r²SCAN on HSE06 geometries gives gallium replacing aluminum adjacent to the hydrogen interstitial in alpha-Al2O3 (charge 0, spin 1/2, about C3 symmetry, nucleus: Al with 6 O at 1.85 to 1.99 Å, 2.79 Å from the atom with the most spin, mean of 6 alike) (remark: this charge is never the stable one; the isotropic part lacks core polarization) an isotropic ²⁷Al HFCC of -2.96 MHz and a b(²⁷Al) = (A∥ − A_iso)/2 of 0.65 MHz.
r2SCAN meta-GGA predicts that an O atom (neighbours In at 2.10 Å (which has 5 O), In at 2.16 Å (5 O), In at 2.20 Å (5 O), In at 2.62 Å (6 O); 2.66 Å from the defect) at an O vacancy holding one H (charge +1; as H on metal; the missing O was bonded to 2 In and 2 Zn; nearest metals Zn at 2.0 Å, In at 2.1 Å, Zn at 2.1 Å, In at 2.5 Å and Zn at 2.9 Å) in amorphous In-Zn oxide (In:Zn = 1:2) (remark: such values missed their lab check; a learned potential made the glass) has a ¹⁷O quadrupolar coupling constant C_Q of -1.73 MHz and an asymmetry parameter η of the electric field gradient tensor of 0.65.
r2SCAN meta-GGA gives nitrogen replacing oxygen adjacent to an oxygen monovacancy in zircon-type HfSiO4 (defect charge +2, Cs point symmetry) a d(N–Si) at the defect of 1.762 Å and a total magnetic moment (spin contribution) of 1 μB.
rev-vdW-DF2 predicts that SiI adsorbed on Si/Ti-terminated C54-TiSi2(131) (axes a < b < c) (remark: some starts fell apart, so it may be short-lived) has a net adsorbate charge (Bader partitioning of the electron density) of -0.51 e, an adsorption-induced work function change at a coverage of one adsorbate per 1.11 nm² of 0.31 eV and a highest harmonic vibrational frequency of the adsorbate of 279 cm⁻¹.
r²SCAN+rVV10 predicts that the reaction (O)2Sn(NMe2)2* + H2O → (O)2Sn(NMe2)(OH)* + HNMe2 (co-reactant's ligand exchange; following O-H* + Sn(NMe2)4 → O-Sn(NMe2)3* + HNMe2 and then O-H* + O-Sn(NMe2)3* → (O)2Sn(NMe2)2* + HNMe2; the grafted Sn is bonded to two O of the surface) on a-SiO2 (4.1 OH/nm²) (slab area 1.45 nm² per cell) (remark: one patch of a glass that a learned potential made) has a calculated pre-reaction bandgap of the thin slab with surface states included of 3.27 eV, a calculated HOMO–LUMO gap of the thin slab at the TS (including surface states) of 2.94 eV and a calculated HOMO–LUMO gap of the thin slab after reaction (including surface states, any gaseous by-product removed) of 3.17 eV.
r²SCAN+rVV10//rev-vdW-DF2 predicts that cyclo[CCH2CH2CHCCHCH2CH]* → cyclo[CCHCH2CHCCHCH2CH]* + H* on Pt(111) (remark: the same calculation in rev-vdW-DF2 missed its lab check) has an energy barrier for the surface reaction from the adsorbed initial state of 0.75 eV.
r2SCAN meta-GGA gives an extra Bi atom in amorphous Ru50Ti50 (relaxed from the largest voids, mean over sites) (remark: a learned potential made the glass) a QTAIM charge of Bi at the saddle point of the hop with the smallest migration barrier of -0.49 e, a QTAIM atomic volume of Bi at the saddle point of the hop with the smallest migration barrier of 23.0 Å3, a magnetic moment of Bi at the saddle point of the lowest-barrier hop of 0 μB and a distance between Bi and the closest neighboring atom at the saddle point of the lowest-barrier jump of 2.63 Å.
DFT (PBEsol) gives a (111) superlattice of perovskite BaTiO3 and BaZrO3 (3 and 1 cation planes in turn, stress-free, space group P1, pseudocubic axes a ≤ b ≤ c) (remark: the same calculation in PBEsol on the r2SCAN+rVV10 structure missed its lab check; functionals give different space groups) a clamped-ion permittivity ε∞,a of 5.96, a high-frequency dielectric constant along b of 5.91 and an ε∞ along c of 5.80.
r²SCAN on r²SCAN+rVV10 geometries gives a surface N atom (bonded to 2 H and Hf, and to N of the adsorbate; 1.1 Å above the adsorbate-free surface's top heavy atom) beside reacted NF3 (split into F2N (on N) and F (on Hf)) on aminated monoclinic HfO2(001), with 3.8 bridging NH2 and 3.8 bridging OH per nm² (coverage 0.95 per nm²) (remark: the surface is metastable, as it has a lower form; other products may be lower) a Bader charge on N in the ground state of -0.81 e and a q_Bader(N) with the core hole (hole charge included) of -0.95 e.
r2SCAN meta-GGA predicts that AlFe (space group No. 221) (fully relaxed (112)[-1-11] shear deformation) (remark: a lower, probably false magnetic state was set aside; run without spin, though a magnetic state lies lower at the highest stress) has a separation of the neighboring iron atoms pulled apart most when sheared to 0% strain of 2.840 Å, a separation of the neighboring iron atoms pulled apart most when sheared to 1.4% strain of 2.863 Å, a separation of the neighboring iron atoms pulled apart most when sheared to 3.5% strain of 2.898 Å and a separation of the neighboring iron atoms pulled apart most when sheared to 7% strain of 2.959 Å.
r²SCAN+rVV10 gives Y-doped polar orthorhombic ZrO2 (Pca2₁) with Y on 12.5% of cation sites and charge-compensating vacancies on 3.12% of O sites (εxx = εyy = 0% referred to the polar phase's (001) plane, this phase's own lowest-energy orientation, one SQS realization, Zr28Y4O62) a volume per cation of 34.72 Å3 and a σin-plane, mean (+ tensile, − compressive) of 0.0 GPa.
r²SCAN ΔSCF gives an O atom (of a hydroxyl; neighbours Ga at 1.87 Å (which has 4 O), Ga at 2.19 Å (5 O); H at 0.972 Å; 0.97 Å from the defect) at interstitial H (charge +1; as a hydroxyl; nearest metals Ga at 2.3 Å, Ga at 2.8 Å, Ga at 2.9 Å, Zn at 2.9 Å and Ga at 3.1 Å) in amorphous Ga-Zn mixed oxide with a molar Ga-to-Zn ratio of 5:1 (remark: a learned potential made the glass; without the cell's charged background, about 0.2 eV higher per unit of positive charge) an O 1s binding energy relative to the average for oxygen in the defect-free film of 1.38 eV.
r²SCAN+rVV10 predicts that a 4-atom Zn cluster on Cu(111) (lowest flat-lying form) has a shortest Zn-Zn bond length in the cluster of 2.59 Å, a minimum distance to surface Cu atoms of 2.40 Å, a total Bader charge of the cluster of 0.48 e, a net spin magnetisation of the cluster by Hirshfeld partitioning of 0.0 μB and a cluster–substrate binding energy excluding the relaxation of the detached cluster (positive = bound) of 5.88 eV.
r²SCAN on HSE06 geometries predicts that lead replacing zirconium in monoclinic ZrO2 (space group No. 14) (charge -1, spin 1/2, about C1 symmetry, nucleus: Pb with 7 O at 2.17 to 2.48 Å, part of the defect and with the most spin) (remark: this charge is never the stable one; the isotropic part lacks core polarization) has an isotropic hyperfine splitting constant of ²⁰⁷Pb of 41362 MHz and an anisotropic ²⁰⁷Pb hyperfine constant b (A∥ = a + 2b) of 21.8 MHz.
ωB97X-D3(BJ) predicts that gaseous RuO(NH2)F3 has a dipole moment of 3.65 D.
ωB97X-D3(BJ) predicts that the encounter complex in the gas-phase protolytic reaction of Hf(CH3O)(OH)3 with H2O yielding Hf(OH)4 and CH3OH (singlet state) has an entropy with respect to the infinitely separated reactants (298 K, 1 bar) of -161.5 J/(mol K) and a total Hirshfeld charge of the reactant 1 fragment of -0.16 e.
r²SCAN on r²SCAN+rVV10 geometries gives the adsorbed product of the step O-GaEt2* + O3 → O-GaEt(CH2CH2-OOOH)* (earlier: GaEt3 binds at O-H and loses Et as C2H6) on hydroxyl-terminated beta-Ga2O3 (010) surface carrying 5.8 OH/nm² at terminal sites and 5.8 OH/nm² at bridging sites (adsorbed at an areal density of 0.73/nm²) (remark: the product may have lower forms) a vacuum level (VL) shift due to the adsorbate, referenced to the adsorbate-free surface of -0.13 eV.
r2SCAN meta-GGA gives an O atom (bonded to 3 Ga and 1 Zn; 2.44 Å from the defect) at an O vacancy holding one H (charge -1; as H on metal; the missing O was bonded to 3 Ga; nearest metals Ga at 1.7 Å, Ga at 1.8 Å, Ga at 2.2 Å, Zn at 2.9 Å and Ga at 3.1 Å) in amorphous Ga-Zn oxide (Ga:Zn = 2:1) (remark: not checked against measurements; a learned potential made the glass; metals trap two of the electrons; without the cell's charged background, about 0.2 eV higher per unit of positive charge; with the core hole its sign may differ) an O 1s XPS binding energy shift (initial-state approximation) referenced to the mean of all O sites in the defect-free film of -0.39 eV and an initial-state O 1s core-level binding energy shift relative to the same atom in the defect-free structure of -0.30 eV.
r²SCAN+rVV10//rev-vdW-DF2 predicts that the reaction Ir(EtCp)(chd)* → Ir(chd)* + (EtCp)* on Ir(211) precovered with 1.6 (EtCp) per nm² (1.82 nm² cell, chd: 1,3-cyclohexadiene) (remark: the same calculation in rev-vdW-DF2 missed its lab check on clean surfaces' barriers; the barrier may be far too high, as the path may not begin at the reactant's lowest pose) has an apparent activation energy relative to the gas-phase reactant of -2.95 eV.
DFT (PBEsol) gives a lone Al adatom on an octahedrally coordinated (1T) SnS2 monolayer (remark: the same calculation in r2SCAN+rVV10 missed its lab check on metal adatoms) an adatom adsorption energy, E_ads = E(slab+atom) − E(slab) − E(atom) of -3.990 eV.
DD-RSH-CAM gives C on Mg's site in Mg3CdTe4 (space group P-43m) (an ordered alloy) (remark: spin-orbit coupling matters here, and is left out) a (1-/2-) level relative to the valence band maximum of 2.77 eV, a (1-/2-) level's depth below the conduction band minimum of 0.59 eV, a (2-/3-) level relative to the valence band maximum of 3.02 eV and a (2-/3-) level's depth below the conduction band minimum of 0.34 eV.
r2SCAN meta-GGA predicts that fluorine replacing carbon in 3C-SiC (space group No. 216) (net charge: +2, unpaired electrons: 1) (remark: rough, as an atom is too loosely held to be harmonic) has a smallest eigenvalue of the on-site force-constant matrix of F of 1.7 eV/Å², an on-site force constant of F along the intermediate principal axis of 1.7 eV/Å² and an on-site force constant of F along the stiffest direction of 6.3 eV/Å².
r2SCAN meta-GGA predicts that boron replacing silicon in beta-Si3N4 (uncharged, spin magnetic moment 1 μB) has a B displacement from the ideal lattice site of 0.12 Å.
PBEsol on HSE06 geometries predicts that substitutional molybdenum in C (space group No. 227) (charge 0, spin 1, about Td symmetry, nucleus: C with 4 C at 1.50 to 1.56 Å, 2.59 Å from the atom with the most spin, mean of 12 alike) has a ¹³C isotropic hyperfine parameter a_iso of 22.8 MHz, a ¹³C anisotropic hyperfine parameter b (A∥ = a + 2b) of 1.64 MHz and a N↑ − N↓ in the atom's Voronoi cell of 0.026 electrons.
transition-state theory on HSE06-D3(BJ)//r²SCAN+rVV10 with a ωB97M-V cluster correction predicts that the etch step (*Ge)2(*GeH)Ge(OH) + HCl(g) → (*Ge)2GeCl(OH) + *GeH2 (HCl breaking the Ge-Ge dimer bond) on (2×1)-reconstructed Ge(100) surface with one OH/H pair on every dimer and all OH on the same side of the row (Ge centre, initial d(Ge–O) = 1.80 Å, d(Ge–Ge) = 2.44, 2.45, 2.51 Å, breaking the bond initially 2.51 Å long, 1.28 nm² cell) (remark: r2SCAN+rVV10 missed its lab check on barriers; a higher saddle may lie on the way; a lower path may exist) has a log base 10 of the number of barrier crossings per second per open site from the gas at 25 °C and 1 Torr of -17.0, a log base 10 of the number of barrier crossings per second per open site from the gas at 250 °C and 1 Torr of -8.6 and a log base 10 of the number of barrier crossings per second per open site from the gas at 600 °C and 1 Torr of -4.0.
optB86b-vdW gives 2L MoS2 (R-type, AbA BcB → AbA CaC sliding) (in-plane lattice strained +1% along both axes, site letters run upward, cations lowercase and anions uppercase) (remark: not checked against measurements; this method probably binds layers somewhat too strongly) an interlayer adhesion energy of 24.90 meV/Å², a potential energy barrier for sliding one layer over the other of 16.07 meV per unit cell and an energy barrier per unit area for interlayer sliding of 1.821 meV/Å².
rev-vdW-DF2 predicts that an adatom of Ni on the Se face of free-standing Janus 2H-MoSSe monolayer has a lowest-energy charge state for a mid-gap Fermi level of 0.00 e.
r²SCAN on r²SCAN+rVV10 geometries predicts that the reaction Ti-O + H2 → Ti-H + H-O of one molecule with one Ti-O bond in amorphous SrTiO3 (at one 1.74 Å bond picked as typical, with the attacked Ti bonded to 5 O, and the leaving O to 1 Ti and 3 Sr at angles of 111°, 127° and 142° to the bond) (remark: not checked against measurements; a learned potential made the glass; other bonds change too; the search is unsure in glasses with a metal) has an insertion energy of the intact molecule from the gas phase to a site beside the bond in the empty glass of 0.64 eV.
rev-vdW-DF2//r²SCAN+rVV10 predicts that the reaction 1/2 Cl2(g) → Cl(surface) on initially clean Au(111) after adsorption of 13.7 Cl atoms per nm² (0.87 nm^2 surface supercell) (remark: r2SCAN+rVV10 missed its lab check; a rebuilt layer, which a real surface needn't reach) has a cumulative average reaction energy up to this coverage, starting from zero of -0.73 eV and a mean energy change of the reaction on going from 10.3 nm⁻² to this coverage of -0.47 eV.
HSE06 hybrid DFT gives gallium replacing aluminum adjacent to the nitrogen self-interstitial in AlN (charge +2, spin 1/2, about C1 symmetry, nucleus: Al with 4 N at 1.83 to 2.00 Å, 2.48 Å from the atom with the most spin) a ²⁷Al CQ of 21.6 MHz, a ηQ of 0.02, a N↑ − N↓ in the atom's Voronoi cell of 0.020 electrons, a PAW-sphere s spin population of the atom of 0.003 electrons, a l = 1 component of the spin population in the atom's PAW sphere of 0.008 electrons and an integrated d spin density inside the atomic PAW sphere of 0.006 electrons.
collision theory for hard spheres 5 Å across gives the gas-phase oxidative addition Rh(CH2CHCH2)(CO) + HBr → RhH(CH2CHCH2)Br(CO) (remark: not checked against measurements; no saddle was found, and the real rate may be far lower; may be far slower at low pressure) a base-10 logarithm of an upper limit to the limiting high-pressure rate constant k∞ in cm³ molecule⁻¹ s⁻¹ at 100 °C of -9.5, a base-10 logarithm of an upper limit to the limiting high-pressure rate constant k∞ in cm³ molecule⁻¹ s⁻¹ at 200 °C of -9.5, a base-10 logarithm of an upper limit to the limiting high-pressure rate constant k∞ in cm³ molecule⁻¹ s⁻¹ at 300 °C of -9.4 and a base-10 logarithm of an upper limit to the limiting high-pressure rate constant k∞ in cm³ molecule⁻¹ s⁻¹ at 400 °C of -9.4.
rev-vdW-DF2 on r²SCAN+rVV10 geometries gives one V atom on free-standing monolayer 1H-MoSe2 with a vacancy of one Mo and three of its Se neighbours (cut from the upper face) (remark: the same calculation in r2SCAN+rVV10 missed its lab check) a binding energy at the most stable site, relative to the free atom (positive = bound) of 6.30 eV, an ETS (through-sheet penetration, free atom = 0) of -5.53 eV, a most favorable site energy, adatom on the perfect sheet as reference of -4.14 eV and an energy at the top of the pass-through path measured from the adatom state on the pristine monolayer of -3.37 eV.